DFT results

With transition-state theory with Eckart tunneling on PW6B95-D3(BJ)//ωB97X-D3(BJ), we obtain for the gas-phase protolysis Mo((CH3)3CN)2(N(CH3)2)2 + N2H4 → Mo((CH3)3CN)2(N(CH3)2)(NH2NH) + HN(CH3)2 (remark: the same calculation in ωB97M-V missed its lab check on rates) a log₁₀ of the rate coefficient in cm³ molecule⁻¹ s⁻¹ at 100 °C in the high-pressure limit of -22.4, a log₁₀ of the rate coefficient in cm³ molecule⁻¹ s⁻¹ at 200 °C in the high-pressure limit of -21.1, a log₁₀ of the rate coefficient in cm³ molecule⁻¹ s⁻¹ at 300 °C in the high-pressure limit of -20.1 and a log₁₀ of the rate coefficient in cm³ molecule⁻¹ s⁻¹ at 400 °C in the high-pressure limit of -19.4.
With transition-state theory with Eckart tunneling on PBE0-D3(BJ)//ωB97X-D3(BJ), we obtain for the gas-phase reaction Rh(NH2)F5 + NH3 → Rh(NH2)2F4 + HF (remark: the same calculation in ωB97M-V missed its lab check on rates; spin-contaminated; needs a change of spin, so may be far slower; another path, which needs no crossing of spins, may set the rate; overstated, as the saddle lies below the reactants) a lg(k/cm³ molecule⁻¹ s⁻¹) for reaction on the quartet spin surface at 100 °C and p → ∞ of -11.3, a lg(k/cm³ molecule⁻¹ s⁻¹) for reaction on the quartet spin surface at 200 °C and p → ∞ of -11.5, a lg(k/cm³ molecule⁻¹ s⁻¹) for reaction on the quartet spin surface at 300 °C and p → ∞ of -11.6 and a lg(k/cm³ molecule⁻¹ s⁻¹) for reaction on the quartet spin surface at 400 °C and p → ∞ of -11.6.
With transition-state theory with Eckart tunneling on ωB97M-V//ωB97X-D3(BJ), we obtain for the gas-phase oxidative addition Rh(C2H4)2(acac) + CH3CH2I → Rh(C2H4)2(C2H5)(acac)I (acac: acetylacetonate) (remark: this method missed its lab check on rates; may be far slower at low pressure; backside and radical paths weren't searched) a log₁₀ of the rate coefficient in cm³ molecule⁻¹ s⁻¹ at 100 °C in the high-pressure limit of -35.9, a log₁₀ of the rate coefficient in cm³ molecule⁻¹ s⁻¹ at 200 °C in the high-pressure limit of -31.5, a log₁₀ of the rate coefficient in cm³ molecule⁻¹ s⁻¹ at 300 °C in the high-pressure limit of -28.6 and a log₁₀ of the rate coefficient in cm³ molecule⁻¹ s⁻¹ at 400 °C in the high-pressure limit of -26.6.
Calculations on the gas-phase oxidative addition WCp2 + SiH2Cl2 → WH(SiHCl2)Cp2 with transition-state theory with Eckart tunneling on PW6B95-D3(BJ)//ωB97X-D3(BJ) (remark: the same calculation in ωB97M-V missed its lab check on rates; part of the path wasn't followed, so the barrier may be higher; needs a change of spin, so may be far slower; overstated, as the saddle lies below the reactants; may be far slower at low pressure; strong spin-orbit coupling is left out) yield a log10(k∞/cm³ molecule⁻¹ s⁻¹) at 100 °C on the triplet surface of -13.4, a log10(k∞/cm³ molecule⁻¹ s⁻¹) at 200 °C on the triplet surface of -13.7, a log10(k∞/cm³ molecule⁻¹ s⁻¹) at 300 °C on the triplet surface of -13.9 and a log10(k∞/cm³ molecule⁻¹ s⁻¹) at 400 °C on the triplet surface of -14.0.
Calculations on the vapor-phase conversion of Pt(CH3)2(CO)2 into PtH(CH3)2I(CO)2 via HI oxidative addition with transition-state theory with Eckart tunneling on PBE0-D3(BJ)//ωB97X-D3(BJ) (remark: the same calculation in ωB97M-V missed its lab check on rates; may be far slower at low pressure) yield a log₁₀ of the rate coefficient in cm³ molecule⁻¹ s⁻¹ at 100 °C in the high-pressure limit of -23.3, a log₁₀ of the rate coefficient in cm³ molecule⁻¹ s⁻¹ at 200 °C in the high-pressure limit of -21.3, a log₁₀ of the rate coefficient in cm³ molecule⁻¹ s⁻¹ at 300 °C in the high-pressure limit of -19.9 and a log₁₀ of the rate coefficient in cm³ molecule⁻¹ s⁻¹ at 400 °C in the high-pressure limit of -18.9.
Calculations on the gas-phase protolysis Sn(CH3)4 + CH3OH → Sn(CH3O)(CH3)3 + CH4 with transition-state theory with Eckart tunneling on r2SCAN-D4//ωB97X-D3(BJ) (remark: the same calculation in ωB97M-V missed its lab check on rates) yield a log₁₀ of the rate coefficient in cm³ molecule⁻¹ s⁻¹ at 100 °C in the high-pressure limit of -29.2, a log₁₀ of the rate coefficient in cm³ molecule⁻¹ s⁻¹ at 200 °C in the high-pressure limit of -25.9, a log₁₀ of the rate coefficient in cm³ molecule⁻¹ s⁻¹ at 300 °C in the high-pressure limit of -23.7 and a log₁₀ of the rate coefficient in cm³ molecule⁻¹ s⁻¹ at 400 °C in the high-pressure limit of -22.2.
With transition-state theory with Eckart tunneling on PW6B95-D3(BJ)//ωB97X-D3(BJ), we obtain for the gas-phase protolysis AlHCl2 + H2 → AlH2Cl + HCl (remark: the same calculation in ωB97M-V missed its lab check on rates) a log₁₀ of the rate coefficient in cm³ molecule⁻¹ s⁻¹ at 100 °C in the high-pressure limit of -31.0, a log₁₀ of the rate coefficient in cm³ molecule⁻¹ s⁻¹ at 200 °C in the high-pressure limit of -26.9, a log₁₀ of the rate coefficient in cm³ molecule⁻¹ s⁻¹ at 300 °C in the high-pressure limit of -24.1 and a log₁₀ of the rate coefficient in cm³ molecule⁻¹ s⁻¹ at 400 °C in the high-pressure limit of -22.2.
Calculations on the B(CH2)(CH3)2 + NH3 abstraction channel of the gas-phase B(CH3)3 + NH2 reaction with transition-state theory with Eckart tunneling on r2SCAN-D4//ωB97X-D3(BJ) yield a log₁₀ of the rate coefficient in cm³ molecule⁻¹ s⁻¹ at 100 °C in the high-pressure limit of -13.2, a log₁₀ of the rate coefficient in cm³ molecule⁻¹ s⁻¹ at 200 °C in the high-pressure limit of -13.1, a log₁₀ of the rate coefficient in cm³ molecule⁻¹ s⁻¹ at 300 °C in the high-pressure limit of -13.0 and a log₁₀ of the rate coefficient in cm³ molecule⁻¹ s⁻¹ at 400 °C in the high-pressure limit of -12.8.
Calculations on the gas-phase reaction Pt(NH2)2F4 + NH3 → Pt(NH2)3F3 + HF with transition-state theory with Eckart tunneling on ωB97M-V//ωB97X-D3(BJ) (remark: this method missed its lab check on rates; spin-contaminated; a species has a lower, rearranged form; part of the path wasn't followed, so the barrier may be higher) yield a log₁₀ of the rate coefficient in cm³ molecule⁻¹ s⁻¹ at 100 °C in the high-pressure limit of -25.8, a log₁₀ of the rate coefficient in cm³ molecule⁻¹ s⁻¹ at 200 °C in the high-pressure limit of -23.4, a log₁₀ of the rate coefficient in cm³ molecule⁻¹ s⁻¹ at 300 °C in the high-pressure limit of -21.9 and a log₁₀ of the rate coefficient in cm³ molecule⁻¹ s⁻¹ at 400 °C in the high-pressure limit of -20.8.
Calculations on the gas-phase reaction W(CH3O)Cl4 + CH3OH → W(CH3O)2Cl3 + HCl with transition-state theory with Eckart tunneling on PBE0-D3(BJ)//ωB97X-D3(BJ) (remark: the same calculation in ωB97M-V missed its lab check on rates; overstated, as the saddle lies below the reactants; strong spin-orbit coupling is left out) yield a log₁₀ of the rate coefficient in cm³ molecule⁻¹ s⁻¹ at 100 °C in the high-pressure limit of -12.5, a log₁₀ of the rate coefficient in cm³ molecule⁻¹ s⁻¹ at 200 °C in the high-pressure limit of -13.0, a log₁₀ of the rate coefficient in cm³ molecule⁻¹ s⁻¹ at 300 °C in the high-pressure limit of -13.3 and a log₁₀ of the rate coefficient in cm³ molecule⁻¹ s⁻¹ at 400 °C in the high-pressure limit of -13.4.
Calculations on the gas-phase insertion SiH(N(CH3)2)3 + GeH2 → CH3N(CH3)Si(GeH3)(N(CH3)2)N(CH3)CH3 with transition-state theory with Eckart tunneling on ωB97M-V//ωB97X-D3(BJ) (remark: this method missed its lab check on rates; overstated, as the saddle lies below the reactants; may be far slower at low pressure) yield a log₁₀ of the rate coefficient in cm³ molecule⁻¹ s⁻¹ at 100 °C in the high-pressure limit of -10.6, a log₁₀ of the rate coefficient in cm³ molecule⁻¹ s⁻¹ at 200 °C in the high-pressure limit of -11.5, a log₁₀ of the rate coefficient in cm³ molecule⁻¹ s⁻¹ at 300 °C in the high-pressure limit of -12.0 and a log₁₀ of the rate coefficient in cm³ molecule⁻¹ s⁻¹ at 400 °C in the high-pressure limit of -12.3.
With transition-state theory with Eckart tunneling on r2SCAN-D4//ωB97X-D3(BJ), we obtain for the gas-phase protolysis MoO2(acac)2 + (CH3)3CNH2 → MoO2((CH3)3CNH)(acac) + Hacac (Hacac: acetylacetone (enol), acac: acetylacetonate) (remark: the same calculation in ωB97M-V missed its lab check on rates) a log₁₀ of the rate coefficient in cm³ molecule⁻¹ s⁻¹ at 100 °C in the high-pressure limit of -18.7, a log₁₀ of the rate coefficient in cm³ molecule⁻¹ s⁻¹ at 200 °C in the high-pressure limit of -18.2, a log₁₀ of the rate coefficient in cm³ molecule⁻¹ s⁻¹ at 300 °C in the high-pressure limit of -17.9 and a log₁₀ of the rate coefficient in cm³ molecule⁻¹ s⁻¹ at 400 °C in the high-pressure limit of -17.6.